Calculated properties

Al4CrRu5 (space group P4/mmm) / r2SCAN + SOC / Cr orbital magnetic moment (spin quantization axis along a): 0.003 Bohr magnetons
IrSn3V12 (space group Pmmm), 193Ir Mössbauer spectrum / r²SCAN / nuclear quadrupole splitting of Ir: -0.19 mm/s / iridium electric field gradient (Vzz): -1.17 ×10²¹ V/m² / EFG asymmetry parameter η at the Ir site: 0.54